{"formula": "gaseous Ti(NEtMe)4", "case": "name: tetrakis(ethylmethylamido)titanium", "xc": "binary-encounter-Bethe (BEB) theory on Hartree-Fock orbitals with an ωB97M-V threshold", "remark": "not checked against measurements; Hartree-Fock's electronic state may differ from DFT's", "peak total electron-impact ionization cross section [Å²]": 45.3, "electron energy at the peak of the ionization cross section [eV]": 76}
{"formula": "gaseous APTES", "case": "name: (3-aminopropyl)triethoxysilane", "xc": "binary-encounter-Bethe (BEB) theory on Hartree-Fock orbitals with an ωB97M-V threshold", "peak total electron-impact ionization cross section [Å²]": 32.3}
{"formula": "gaseous RuH(PF3)2", "case": "name: hydridobis(trifluorophosphine)ruthenium", "xc": "binary-encounter-Bethe (BEB) theory on Hartree-Fock orbitals with an ωB97M-V threshold", "remark": "not checked against measurements; Hartree-Fock's electronic state may differ from DFT's", "peak total electron-impact ionization cross section [Å²]": 15.4, "electron energy at the peak of the ionization cross section [eV]": 102}
{"formula": "gaseous VBr3", "case": "name: vanadium tribromide", "xc": "binary-encounter-Bethe (BEB) theory on Hartree-Fock orbitals with an ωB97M-V threshold", "remark": "not checked against measurements; its ionization threshold is unsure; Hartree-Fock's electronic state may differ from DFT's", "peak total electron-impact ionization cross section [Å²]": 14.4, "electron energy at the peak of the ionization cross section [eV]": 65}
{"formula": "gaseous TaFCl2", "case": "name: dichlorofluorotantalum", "xc": "binary-encounter-Bethe (BEB) theory on Hartree-Fock orbitals with an ωB97M-V threshold", "remark": "not checked against measurements; Hartree-Fock's electronic state may differ from DFT's; a ground state's spin is unsure; spin-contaminated", "peak total electron-impact ionization cross section [Å²]": 11.3, "electron energy at the peak of the ionization cross section [eV]": 74}
{"formula": "gaseous SiCl3(StBu)", "case": "name: (tert-butanethiolato)trichlorosilane", "xc": "binary-encounter-Bethe (BEB) theory on Hartree-Fock orbitals with an ωB97M-V threshold", "remark": "not checked against measurements", "peak total electron-impact ionization cross section [Å²]": 24.8, "electron energy at the peak of the ionization cross section [eV]": 72}
{"formula": "gaseous ZrCp(NMe2)2", "case": "name: (cyclopentadienyl)bis(dimethylamido)zirconium", "xc": "binary-encounter-Bethe (BEB) theory on Hartree-Fock orbitals with an ωB97M-V threshold", "remark": "not checked against measurements; Hartree-Fock's electronic state may differ from DFT's", "peak total electron-impact ionization cross section [Å²]": 31.5, "electron energy at the peak of the ionization cross section [eV]": 73}
{"formula": "gaseous Ti(NH2)2(NMe2)", "case": "name: diamido(dimethylamido)titanium", "xc": "binary-encounter-Bethe (BEB) theory on Hartree-Fock orbitals with an ωB97M-V threshold", "remark": "not checked against measurements; Hartree-Fock's electronic state may differ from DFT's", "peak total electron-impact ionization cross section [Å²]": 16.9, "electron energy at the peak of the ionization cross section [eV]": 76}
{"formula": "gaseous Cu(acac)(SMe2)", "case": "name: (acetylacetonato)(dimethyl sulfide)copper", "xc": "binary-encounter-Bethe (BEB) theory on Hartree-Fock orbitals with an ωB97M-V threshold", "remark": "not checked against measurements; its ionization threshold is unsure; Hartree-Fock's electronic state may differ from DFT's", "peak total electron-impact ionization cross section [Å²]": 25.1, "electron energy at the peak of the ionization cross section [eV]": 88}
{"formula": "gaseous InH2(NMe3)", "case": "name: dihydrido(trimethylamine)indium", "xc": "binary-encounter-Bethe (BEB) theory on Hartree-Fock orbitals with an ωB97M-V threshold", "remark": "not checked against measurements", "peak total electron-impact ionization cross section [Å²]": 15.3, "electron energy at the peak of the ionization cross section [eV]": 73}
{"formula": "gaseous SnHBr2", "case": "name: dibromohydridotin", "xc": "binary-encounter-Bethe (BEB) theory on Hartree-Fock orbitals with an ωB97M-V threshold", "remark": "not checked against measurements", "peak total electron-impact ionization cross section [Å²]": 12.2, "electron energy at the peak of the ionization cross section [eV]": 58}
{"formula": "gaseous ScO(OH)", "case": "name: hydroxooxoscandium", "xc": "binary-encounter-Bethe (BEB) theory on Hartree-Fock orbitals with an ωB97M-V threshold", "remark": "not checked against measurements; Hartree-Fock's electronic state may differ from DFT's", "peak total electron-impact ionization cross section [Å²]": 7.76, "electron energy at the peak of the ionization cross section [eV]": 84}
{"formula": "gaseous Sn(OH)2", "case": "name: dihydroxotin", "xc": "binary-encounter-Bethe (BEB) theory on Hartree-Fock orbitals with an ωB97M-V threshold", "remark": "not checked against measurements", "peak total electron-impact ionization cross section [Å²]": 7.18, "electron energy at the peak of the ionization cross section [eV]": 78}
{"formula": "gaseous ICl", "case": "name: iodine monochloride", "xc": "binary-encounter-Bethe (BEB) theory on Hartree-Fock orbitals with an ωB97M-V threshold", "remark": "not checked against measurements", "peak total electron-impact ionization cross section [Å²]": 8.41, "electron energy at the peak of the ionization cross section [eV]": 60}
{"formula": "gaseous Sn(vinyl)4", "case": "name: tetravinyltin", "xc": "binary-encounter-Bethe (BEB) theory on Hartree-Fock orbitals with an ωB97M-V threshold", "remark": "not checked against measurements", "peak total electron-impact ionization cross section [Å²]": 23.4, "electron energy at the peak of the ionization cross section [eV]": 69}
{"formula": "gaseous TeH(SH)", "case": "name: hydrido(sulfanyl)tellurium", "xc": "binary-encounter-Bethe (BEB) theory on Hartree-Fock orbitals with an ωB97M-V threshold", "remark": "not checked against measurements", "peak total electron-impact ionization cross section [Å²]": 9.71, "electron energy at the peak of the ionization cross section [eV]": 56}
{"formula": "gaseous HfCp(NH2)", "case": "name: amido(cyclopentadienyl)hafnium", "xc": "binary-encounter-Bethe (BEB) theory on Hartree-Fock orbitals with an ωB97M-V threshold", "remark": "not checked against measurements; Hartree-Fock's electronic state may differ from DFT's; spin-contaminated", "peak total electron-impact ionization cross section [Å²]": 19.2, "electron energy at the peak of the ionization cross section [eV]": 67}
{"formula": "gaseous HfH", "case": "name: hafnium monohydride", "xc": "binary-encounter-Bethe (BEB) theory on Hartree-Fock orbitals with an ωB97M-V threshold", "remark": "not checked against measurements; its ionization threshold is unsure; Hartree-Fock's electronic state may differ from DFT's", "peak total electron-impact ionization cross section [Å²]": 7.10, "electron energy at the peak of the ionization cross section [eV]": 41}
{"formula": "gaseous Fe(CO)3", "case": "name: tricarbonyliron", "xc": "binary-encounter-Bethe (BEB) theory on Hartree-Fock orbitals with an ωB97M-V threshold", "remark": "not checked against measurements; Hartree-Fock's electronic state may differ from DFT's", "peak total electron-impact ionization cross section [Å²]": 10.5, "electron energy at the peak of the ionization cross section [eV]": 100}
{"formula": "gaseous AlMe3(OMe2)", "case": "name: (dimethyl ether)trimethylaluminium", "xc": "binary-encounter-Bethe (BEB) theory on Hartree-Fock orbitals with an ωB97M-V threshold", "remark": "not checked against measurements", "peak total electron-impact ionization cross section [Å²]": 19.7, "electron energy at the peak of the ionization cross section [eV]": 72}
{"formula": "gaseous Zr(SiH3)(OMe)3", "case": "name: trimethoxo(silyl)zirconium", "xc": "binary-encounter-Bethe (BEB) theory on Hartree-Fock orbitals with an ωB97M-V threshold", "remark": "not checked against measurements; Hartree-Fock's electronic state may differ from DFT's", "peak total electron-impact ionization cross section [Å²]": 21.1, "electron energy at the peak of the ionization cross section [eV]": 78}
{"formula": "gaseous Rh(thd)(CO)", "case": "name: carbonyl(2,2,6,6-tetramethyl-3,5-heptanedionato)rhodium", "xc": "binary-encounter-Bethe (BEB) theory on Hartree-Fock orbitals with an ωB97M-V threshold", "remark": "not checked against measurements; Hartree-Fock's electronic state may differ from DFT's", "peak total electron-impact ionization cross section [Å²]": 36.8, "electron energy at the peak of the ionization cross section [eV]": 82}
{"formula": "gaseous Ir(C5Me5)", "case": "name: (pentamethylcyclopentadienyl)iridium", "xc": "binary-encounter-Bethe (BEB) theory on Hartree-Fock orbitals with an ωB97M-V threshold", "remark": "not checked against measurements; Hartree-Fock's electronic state may differ from DFT's; a ground state's spin is unsure", "peak total electron-impact ionization cross section [Å²]": 30.4, "electron energy at the peak of the ionization cross section [eV]": 72}
{"formula": "gaseous TiF2(NH3)", "case": "name: amminedifluorotitanium", "xc": "binary-encounter-Bethe (BEB) theory on Hartree-Fock orbitals with an ωB97M-V threshold", "remark": "not checked against measurements; Hartree-Fock's electronic state may differ from DFT's", "peak total electron-impact ionization cross section [Å²]": 8.21, "electron energy at the peak of the ionization cross section [eV]": 101}
{"formula": "gaseous GeMe2(OMe)", "case": "name: methoxodimethylgermanium", "xc": "binary-encounter-Bethe (BEB) theory on Hartree-Fock orbitals with an ωB97M-V threshold", "remark": "not checked against measurements", "peak total electron-impact ionization cross section [Å²]": 13.5, "electron energy at the peak of the ionization cross section [eV]": 74}
{"formula": "gaseous NFBr", "case": "name: bromofluoronitrogen", "xc": "binary-encounter-Bethe (BEB) theory on Hartree-Fock orbitals with an ωB97M-V threshold", "remark": "not checked against measurements", "peak total electron-impact ionization cross section [Å²]": 5.99, "electron energy at the peak of the ionization cross section [eV]": 84}
{"formula": "gaseous Ru(OMe)3", "case": "name: trimethoxoruthenium", "xc": "binary-encounter-Bethe (BEB) theory on Hartree-Fock orbitals with an ωB97M-V threshold", "remark": "not checked against measurements; its ionization threshold is unsure; Hartree-Fock's electronic state may differ from DFT's", "peak total electron-impact ionization cross section [Å²]": 17.3, "electron energy at the peak of the ionization cross section [eV]": 87}
{"formula": "gaseous Ir(C2H4)", "case": "name: (ethylene)iridium", "xc": "binary-encounter-Bethe (BEB) theory on Hartree-Fock orbitals with an ωB97M-V threshold", "remark": "not checked against measurements; Hartree-Fock's electronic state may differ from DFT's", "peak total electron-impact ionization cross section [Å²]": 12.0, "electron energy at the peak of the ionization cross section [eV]": 70}
{"formula": "gaseous YCl3(C2H4)", "case": "name: trichloro(ethylene)yttrium", "xc": "binary-encounter-Bethe (BEB) theory on Hartree-Fock orbitals with an ωB97M-V threshold", "remark": "not checked against measurements; Hartree-Fock's electronic state may differ from DFT's", "peak total electron-impact ionization cross section [Å²]": 17.7, "electron energy at the peak of the ionization cross section [eV]": 72}
{"formula": "gaseous GeF(NH2)", "case": "name: amidofluorogermanium", "xc": "binary-encounter-Bethe (BEB) theory on Hartree-Fock orbitals with an ωB97M-V threshold", "remark": "not checked against measurements", "peak total electron-impact ionization cross section [Å²]": 6.44, "electron energy at the peak of the ionization cross section [eV]": 81}
{"formula": "gaseous Sb(vinyl)", "case": "name: vinylantimony", "xc": "binary-encounter-Bethe (BEB) theory on Hartree-Fock orbitals with an ωB97M-V threshold", "remark": "not checked against measurements", "peak total electron-impact ionization cross section [Å²]": 9.82, "electron energy at the peak of the ionization cross section [eV]": 58}
{"formula": "gaseous MgEt2", "case": "name: diethylmagnesium", "xc": "binary-encounter-Bethe (BEB) theory on Hartree-Fock orbitals with an ωB97M-V threshold", "remark": "not checked against measurements", "peak total electron-impact ionization cross section [Å²]": 15.0, "electron energy at the peak of the ionization cross section [eV]": 66}